First-principles data

Hf2SiN4 (Pm, no. 6) by LDA (remark: doubtful) → m_h* (harmonic average over directions) 1.952 mₑ
MgHf2O5 (Cmcm) by PBE (remark: doubtful) → m_h* (harmonic average over directions) 1.043 mₑ
Mg3HgSTe3 (Pmm2, no. 25) by vdW-DF2 → m_h* (harmonic average over directions) 0.343 mₑ
YSc2AlN4 (Cm, no. 8) by r²SCAN+rVV10 → m_h* (harmonic average over directions) 0.503 mₑ
TiSn2SiO8 (Cmm2, no. 35) by PBEsol → m_h* (harmonic average over directions) 1.561 mₑ
In3Ga5Se6S2 (P3m1, no. 156), +2% biaxial strain in the (0001) plane, other dimensions held by rev-vdW-DF2 (remark: doubtful: the gap is so narrow that the bands may be inverted) → m_h* (harmonic average over directions) 0.135 mₑ
Pb3ZrTi2O9 (Pm, no. 6), +1.5% shear strain between [100] and [010] by PBEsol (remark: doubtful) → m_h* (harmonic average over directions) 0.514 mₑ
InAlO3 (R32, no. 155), -0.5% biaxial strain in the (0001) plane by revPBE+D3(BJ) (remark: doubtful) → m_h* (harmonic average over directions) 1.802 mₑ
SrPbHf2O6 (P4/nbm, no. 125) by PBEsol → m_h* (harmonic average over directions) 1.351 mₑ, energy per atom referenced to the I-42m atomic arrangement 0.477 meV atom⁻¹
ordered W0.5Mo0.5O3 (P2_1, no. 4) by PBEsol (remark: doubtful) → m_h* (harmonic average over directions) 1.680 mₑ
rock-salt AgCl (Fm-3m), at 2 GPa by PBEsol → m_h* (harmonic average over directions) 0.604 mₑ
Sn2SrCaHf4O12 (I4/mmm, no. 139) by LDA → m_h* (harmonic average over directions) 1.109 mₑ
Mg2CdZn2O5 (R3m, no. 160), -2% uniaxial strain along [11-20] by PBE → m_h* (harmonic average over directions) 0.932 mₑ, energy relative to the unstrained structure 1.773 meV atom⁻¹, σ (uniaxial, tension positive) -2.162 GPa
Pb2HfGeN4 (Cm, no. 8), +3% uniaxial strain along [100] by PBE → m_h* (harmonic average over directions) 0.870 mₑ, energy relative to the unstrained structure 5.770 meV atom⁻¹, σ (uniaxial, tension positive) 3.738 GPa
SnSiO4 (P2), +2.4% biaxial strain in the (010) plane, other dimensions held by r2SCAN → m_h* (harmonic average over directions) 4.237 mₑ
lonsdaleite (C) by PBEsol → m_h* (harmonic average over directions) 0.456 mₑ [measured: C (diamond, Fd-3m): hole mass 0.75 m_e (300 K, density-of-states)]